{"compound": "h-BN", "system": "Be-C pair (Be_B–C_B), experimental lattice constants, q = 0", "method": "r²SCAN", "remark": "such values missed their lab check, which had only other elements", "initial-state ΔE_B(B 1s), defective minus perfect crystal, for a single atom 2.2 Å from the defect centre (lower signed value of 2 site types there) [eV]": -0.07, "initial-state B 1s core-level shift (CLS, binding-energy scale) from pristine bulk for one atom in the shell 2.2 Å from the defect center, higher in value of the shell's 2 site classes [eV]": 0.29, "initial-state ΔE_B(B 1s), defective minus perfect crystal, for a single atom 3.3 Å from the defect centre (lower signed value of 2 site types there) [eV]": -0.59, "B 1s BE(defective) − BE(pristine), initial state only, 2-atom mean for the higher-valued of 2 kinds of site at 3.3 Å from the defect centre [eV]": 0.57, "B 1s XPS binding energy shift from the pristine host (initial-state approximation, one atom 3.4 Å away from the defect center) [eV]": -0.59, "initial-state ΔE_B(B 1s), defective minus perfect crystal, for a single atom 3.8 Å from the defect centre (lower signed value of 2 site types there) [eV]": -0.68}